We ran HSE06 (partly with r2SCAN force constants) + T-matrix and Boltzmann transport on V on Si's site in 4H-SiC [P63mc] (4H polytype, quasi-cubic (k) Si site, charge +1, no free-carrier scattering, 1e20 defects/cm³, averaged over directions) (remark: the same calculation in r2SCAN missed its lab check on dopants that give free carriers; from a small supercell, whose images affect the defect strongly) and found that its lattice thermal conductivity at 300 K (with only the defect's mass change) is 332 W/(m K).

We ran r2SCAN with HSE06 band edges on Ga on Ti's site in tetragonal BaTiO3 [P4mm] (in the growth that favours it most, with chemical potentials relative to the elements of -3.98 eV for Ga and -8.88 eV for Ti) (remark: the perfect host is probably unstable at 0 K; not checked against measurements) and found that its formation energy with Fermi level at valence band top (charge +1) is 1.42 eV, its formation energy with Fermi level at valence band top (charge -1) is 1.88 eV and its formation energy with Fermi level in mid gap is 0.23 eV.

When C6* (chain) → CCCC* + C2* on Mo(110) (chain-C6: a chain of bare carbon atoms) is calculated with rev-vdW-DF2, the C-C distance in the transition state (breaking bond) is 1.93 Å, the magnitude of the transition state's imaginary frequency (rigid slab) is 339 cm-1, the net Bader charge on the adsorbate in the transition state is -3.27 e and the zero-point correction to the forward barrier is -0.06 eV.

When the reaction Ru(CH3C(CH2)CC(CH2)CH3)(EtCp)* → Ru(EtCp)* + CH3C(CH2)CC(CH2)CH3* on Ru(10-11) is calculated with rev-vdW-DF2 (remark: this method puts whole depositions too far uphill), the reaction energy (each species adsorbed separately) is -0.75 eV.

When a C dangling bond (backed by three C, a C on a Si site of the top layer) with added OH (charge 0; 0.2 Å into the amorphous SiO2 from the interface at the Si face (0001) of 4H-SiC; nearest its centre are O at 0.5 Å, H at 0.9 Å and C at 1.1 Å) in a stack of 4H-SiC/SiO2 heterostructure formed on the polar faces (model no. 4) is calculated with PBEsol on HSE06 geometries (remark: atoms' shifts narrowly missed their lab check; one small model of the interface), the initial-state O 1s binding-energy shift caused by the defect (one atom 3.0 Å from the defect's centre) is 0.04 eV, the initial-state Si 2p binding-energy shift caused by the defect (one atom 3.0 Å from the defect's centre) is 0.01 eV, the initial-state Si 2p binding-energy shift caused by the defect (one atom 3.1 Å from the defect's centre) is 0.03 eV, the initial-state O 1s binding-energy shift caused by the defect (one atom 3.1 Å from the defect's centre) is 0.07 eV, the initial-state O 1s binding-energy shift caused by the defect (one atom 3.2 Å from the defect's centre) is -0.02 eV and the initial-state Si 2p binding-energy shift caused by the defect (mean over 2 atoms 3.3 Å from the defect's centre) is -0.02 eV.

We ran harmonic transition-state theory on r2SCAN+rVV10//rev-vdW-DF2 on the reaction MoO2(HCl)NCl* → MoO2NCl* + HCl* on Mo/N-terminated β-Mo2N(001) (remark: the same calculation in rev-vdW-DF2 missed its lab check on barriers; only an estimate, as no saddle converged) and found that its log10 of the forward rate constant in s⁻¹ (200 °C) is 10.0, its log10 of the forward rate constant in s⁻¹ (300 °C) is 10.3, its log10 of the forward rate constant in s⁻¹ (400 °C) is 10.6 and its log10 of the backward rate constant in s⁻¹ (300 °C, per site at unit coverages) is 8.3.

When an In atom (neighbours O at 2.11, 2.16, 2.22 and 2.27 Å; nearest metal In at 3.14 Å; 2.07 Å from the defect) with the most spin in its sphere at an O vacancy (charge +1; the missing O was bonded to 2 In and 2 Zn; nearest metals In at 2.1 Å, Zn at 2.4 Å, In at 2.4 Å, Zn at 2.8 Å and Zn at 3.8 Å) in am-InGaZnO4 is calculated with LAK on r2SCAN geometries (remark: not checked against measurements; a learned potential made the glass; it may ionize in a larger cell; the isotropic part lacks core polarization; this form is never the stable one in HSE06), the isotropic ¹¹⁵In hyperfine coupling is 4455 MHz, the principal ¹¹⁵In hyperfine value (smallest in size) is 4401 MHz, the principal ¹¹⁵In hyperfine value (middle in size) is 4407 MHz and the principal ¹¹⁵In hyperfine value (largest in size) is 4557 MHz.

When interstitial hydrogen in amorphous indium zinc oxide (In:Zn = 1:3) (Fermi energy at EC, chemical potential set by ½H2) is calculated with HSE06 (relaxed in HSE06) (remark: a learned potential made the glass; not checked against measurements), the standard deviation over samples of the formation energy at the most stable site (charge +1) is 0.23 eV and the standard deviation over samples of the formation energy at the most stable site (charge -1, counting only the hydride at -1) is 0.08 eV.

We ran LAK on r2SCAN geometries on an O atom (bonded to 2 Ga and 2 Zn; 3.81 Å from the defect) at interstitial H (charge +1; as a hydroxyl; nearest metals Ga at 2.4 Å, Ga at 2.6 Å, Zn at 2.6 Å, Zn at 2.6 Å and Zn at 2.6 Å) in Ga-Zn-O in the amorphous phase (Ga:Zn at. ratio 1:1) (remark: such values missed their lab check; a learned potential made the glass; includes a lasting rearrangement of the glass) and found that its quadrupole coupling C_Q of ¹⁷O is 2.53 MHz.

We ran RPBE ΔSCF on r2SCAN+rVV10 geometries on a surface Ir atom (bonded to O and 9 Ir, and to Hf of the adsorbate; 1.3 Å below the adsorbate-free surface's top heavy atom) beside reacted HfI4 (split into HfI3 (on Ir and O) and I (on Ir)) on p(2×2)-O/Ir(111) (0.25 ML, fcc hollow) (at a coverage of 0.98/nm²) (remark: its lab check passed, but had no case like this; other products may be lower) and found that its core-level Ir 4f7/2 binding energy (from the Fermi level, calibrated to one measured line) is 60.68 eV and its core-level Ir 4f7/2 binding-energy shift (relative to the substrate's own line) is -0.13 eV.

When wurtzite-type GaN with scandium substituted on 41.7% of the cation sites ((0001) thin film under 0% biaxial strain, one quasirandom Ga28Sc20N48 supercell) is calculated with PBEsol (remark: not checked against measurements), the longitudinal sound speed along c at open circuit is 6.71 km/s.

We ran r2SCAN-D4//ωB97X-D3(BJ) on dissociative electron attachment to gas-phase OAc forming CH3⁻ and CO2 (parent molecule: the neutral radical of the acetato ligand) (remark: not checked against measurements) and found that its thermochemical threshold energy at 0 K is -0.34 eV.